Simulation summary

β-Si3N4, point defect Ti_Si, charge 0, atom: N with 2 Si at 1.71 Å and 1 Ti at 1.88 Å, 1.9 Å from the defect
functional: r2SCAN meta-GGA
QTAIM atomic charge of N in the ground state: -2.05 e
defect-induced change in the Bader charge on nitrogen: 0.26 e